Simulation summary

Q: What does r2SCAN+rVV10 give for TlCuRhCl$_6$ (C2, no. 5)?
A: The volume is 25.5 Å³/atom.